amorphous SiO2 surface with an OH density of 4.1 nm⁻², isopropoxodimethylaluminium adsorbed on a full inhibitor layer of bis(dimethylamino)dimethylsilane (bound by SiMe2(NMe2)2 + H* → SiC4H12N* + C2H7N; 2.1 per nm²), 1.45 nm² periodic slab model by optB88-vdW//r2SCAN+rVV10 (remark: not checked against measurements; one patch of a glass that a learned potential made; the slab has a lower form) -> energy change on adsorption of the intact molecule (negative if bound) -1.46 eV